First-principles data

formula  symmetry  case  method  net magnetic moment [μB/atom]
Co2Ni2GeSi3  Fmm2  (110) surface, 8.8 Å film  LDA  0.00
CuNi3V4O14  P1  -  AM05  0.32
tetragonal UBiTe(100) surface  P4/nmm, #129  8.7 Å thick film  HSE06  0.96
rhombohedral PtNi₃(101̄0) surface  R3̄m, #166  6.8 Å thick film  LDA  0.60